monoclinic AsS5YZr [P21/c, #14]
functional: r2SCAN+rVV10
formation energy per atom: -1.4 eV per atom

monoclinic O5PtSn3 [Pc, #7]
functional: r2SCAN+rVV10
formation energy per atom: -1.0 eV per atom